Simulation summary

When MgSn5 in P-6m2 is calculated with r2SCAN+rVV10, the density of states within about 0.2 eV of the Fermi level is 0.477 states/eV per atom.

When AgHg2ScSe4 in I-42m (fixed AgHg2AlSe4 cell) is calculated with HSE06, the computed band gap is 1.53 eV.

We ran r2SCAN on hcp cadmium metal in P63/mmc (under 1.5 GPa pressure) and found that its resistivity times mean free path, ρλ (in the basal plane) is 12.33 10⁻¹⁶ Ω m² and its resistivity times mean free path, ρλ (along c) is 11.92 10⁻¹⁶ Ω m².

We ran LDA on V2Pt3Zn in P4/mmm and found that its computed band gap is 0.00 eV.

When MgZnGe in F-43m is calculated with GAM, the density of states within about 0.2 eV of the Fermi level is 0.256 states/eV per atom, the mean Fermi velocity is 9.075 10⁵ m/s, the shear modulus (Hill average) is 17.94 GPa, the Young's modulus (Hill average) is 47.01 GPa, the elastic constant C11 is 57.55 GPa and the elastic constant C12 is 33.17 GPa.

When SrTiPt2Ga in I-4m2 is calculated with PET-OMAD-S (machine-learned potential), the volume is 19.7 Å³ per atom.

When Ca2NbN3 in C2/c is calculated with LDA, the mean electron mass is 0.47 electron masses.

When In2SiS in R-3m is calculated with LDA (remark: doubtful: it includes the strain energy of another functional's geometry), the energy of formation is -0.10 eV per atom.